Simulation summary

r2SCAN run on Rb2SrBeH6 (P2_1, monoclinic) finished: V/N = 16.1 Å3/atom